| crystal | system | method | remark | result |
|---|---|---|---|---|
| bare α-Al2O3(0001) | ordered monolayer of the thiol C11H25NS (R-SH → RS* + H*, R = 11-aminoundecyl, H* on a surface anion), 3.41 molecules per nm², 2 per cell | rev-vdW-DF2 | - | total number of gauche linkages in the tails 0 per cell; avg. no. of bonds to substrate 1 per molecule; average adsorbate–substrate bond length d(S–Al) 2.21 Å |
| bare W(110) | ordered monolayer of the thiol C11H22S (R-SH → RS* + ½ H2, R = undec-10-enyl), 3.54 molecules per nm², 1 per cell | rev-vdW-DF2 | - | total number of gauche linkages in the tails 0 per cell; avg. no. of bonds to substrate 3 per molecule; average adsorbate–substrate bond length d(S–W) 2.49 Å |
| (-111) face of bare monoclinic HfO2 | ordered monolayer of the phosphonic acid C11H23O3P (R-PO(OH)2 → RPO3H* + H*, R = undec-10-enyl, H* on a surface anion), molecules packed at 4.58 per nm², 2 to a cell | rev-vdW-DF2 | a proton has passed between the heads, so the equation gives their average form | total number of gauche linkages in the tails 0 per cell; avg. no. of bonds to substrate 1.5 per molecule; average adsorbate–substrate bond length d(O–Hf) 2.15 Å |
| bare Ir(111) surface | ordered monolayer of the phosphonic acid C12H27O3P (R-PO(OH)2 → RPO3H* + ½ H2, R = dodecyl), molecules packed at 5.24 per nm², 1 to a cell | rev-vdW-DF2 | - | total number of gauche linkages in the tails 0 per cell; avg. no. of bonds to substrate 2 per molecule; average adsorbate–substrate bond length d(O–Ir) 2.16 Å |
| bare Mo(110) surface | ordered monolayer of the sulfonic acid C8H18O3S (R-SO3H → RSO3* + ½ H2, R = octyl), molecules packed at 3.58 per nm², 1 to a cell | rev-vdW-DF2 | - | total number of gauche linkages in the tails 0 per cell; avg. no. of bonds to substrate 3 per molecule; average adsorbate–substrate bond length d(O–Mo) 2.26 Å |
| bare Cu(111) surface | ordered monolayer of the alkyne C14H26 (R-C≡CH → RCC* + ½ H2, R = dodecyl), molecules packed at 4.55 per nm², 1 to a cell | rev-vdW-DF2 | - | total number of gauche linkages in the tails 0 per cell; avg. no. of bonds to substrate 3 per molecule; average adsorbate–substrate bond length d(C–Cu) 2.04 Å |
| hydrogen-terminated silicon (111) surface with a single hydrogen atom on every outermost silicon atom | ordered monolayer of the alkyne C10H18 (Si-H* + R-C≡CH → Si-CH=CHR*, R = octyl), molecules packed at 3.13 per nm², 2 to a cell | rev-vdW-DF2 | - | total number of gauche linkages in the tails 0 per cell; avg. no. of bonds to substrate 1 per molecule; average adsorbate–substrate bond length d(C–Si) 1.88 Å |
| bare Ru(0001) surface | ordered monolayer of the sulfonic acid C4H10O3S (R-SO3H → RSO3* + ½ H2, R = butyl), molecules packed at 3.97 per nm², 1 to a cell | rev-vdW-DF2 | - | total number of gauche linkages in the tails 0 per cell; avg. no. of bonds to substrate 3 per molecule; average adsorbate–substrate bond length d(O–Ru) 2.22 Å |
| bare TiN(100) | ordered monolayer of the amine C12H27N (R-NH2 → RNH2*, R = dodecyl), 3.2 molecules per nm², 2 per cell | rev-vdW-DF2 | - | total number of gauche linkages in the tails 0 per cell; avg. no. of bonds to substrate 1 per molecule; average adsorbate–substrate bond length d(N–Ti) 2.31 Å |
| β-Si3N4(0001) with surface densities of 6.0 nm⁻² for OH and 6.0 nm⁻² for NH | ordered monolayer of the silanetriol C8H20O3Si (O-H* + R-Si(OH)3 → O-Si(OH)2R* + H2O, R = octyl), molecules packed at 2 per nm², 1 to a cell | rev-vdW-DF2 | the silanes aren't cross-linked | total number of gauche linkages in the tails 0 per cell; avg. no. of bonds to substrate 1 per molecule; adsorbate–surface Si–O bond length 1.66 Å |
| (001) face of bare monoclinic WO3 | ordered monolayer of the carboxylic acid C12H24O3 (R-COOH → RCOO* + H*, R = 11-hydroxyundecyl, H* on a surface anion), molecules packed at 3.69 per nm², 2 to a cell | rev-vdW-DF2 | protons moved, so the layer isn't quite the equation's product | total number of gauche linkages in the tails 0 per cell; avg. no. of bonds to substrate 1 per molecule; average adsorbate–substrate bond length d(O–W) 2.24 Å |
| bare Ta(110) surface | ordered monolayer of the phosphonic acid C8H19O3P (R-PO(OH)2 → RPO3H* + ½ H2, R = octyl), molecules packed at 4.35 per nm², 1 to a cell | rev-vdW-DF2 | - | total number of gauche linkages in the tails 0 per cell; avg. no. of bonds to substrate 2 per molecule; average adsorbate–substrate bond length d(O–Ta) 2.13 Å |
| bare (111) surface of Cu2O | ordered monolayer of the carboxylic acid C13H23F3O2 (R-COOH → RCOO* + H*, R = 12,12,12-trifluorododecyl, H* on a surface anion), molecules packed at 3.23 per nm², 1 to a cell | rev-vdW-DF2 | a non-stoichiometric surface may be more stable; protons moved, so the layer isn't quite the equation's product; includes a rearrangement of the surface | total number of gauche linkages in the tails 0 per cell; avg. no. of bonds to substrate 1 per molecule; adsorbate–surface O–Cu bond length 1.86 Å |
| bare Ag(111) surface | ordered monolayer of the phosphonic acid C4H11O3P (R-PO(OH)2 → RPO3H* + ½ H2, R = butyl), molecules packed at 3.97 per nm², 2 to a cell | rev-vdW-DF2 | - | total number of gauche linkages in the tails 0 per cell; avg. no. of bonds to substrate 3 per molecule; average adsorbate–substrate bond length d(O–Ag) 2.38 Å |